Calculated properties

* 2D HfOI2 (monolayer, NbOI2 prototype), undistorted form, lattice and atoms fully relaxed: DFT (PBEsol) (remark: not checked against measurements; it has no polar well) energy relative to the polar form 0.0 meV per 8-atom cell
* ML NbOI2 (NbOI2 structure), at -2% strain along the halogen-bridged axis with the other axis held, in a form with no polar shift, on the polar form's lattice: r²SCAN+rVV10 (remark: not checked against measurements) energy relative to the polar form 22.11 meV per 8-atom cell
* an NbOI2-type monolayer of ZrOF2, in a form with no polar shift, on its own relaxed lattice: r²SCAN+rVV10 (remark: not checked against measurements; it has no polar well) energy relative to the polar form 0.0 meV per 8-atom cell
* 2D NbOCl2 (monolayer, NbOI2 prototype), at +4% strain along the halogen-bridged axis with the other axis held, in a form with the cell's two metals shifted opposite ways, on the polar form's lattice: DFT (PBEsol) (remark: not checked against measurements) energy relative to the polar form 5 meV per 8-atom cell